First-principles data

Co2NiSi6 (P-3m1, no. 164), Fe-for-Co substitution, 25% Fe-doped by DFT-LDA => near-Fermi-level density of states (DOS, window half-width ≈ 0.4 eV) 0.327 states/eV per atom
ordered Ni3Ge0.5Si0.5 (P4/mmm, no. 123), Al-for-Ni substitution (next to 8 Ni and 4 Si), 16.7% Al-doped by GGA-PBE => near-Fermi-level density of states (DOS, window half-width ≈ 0.4 eV) 0.650 states/eV per atom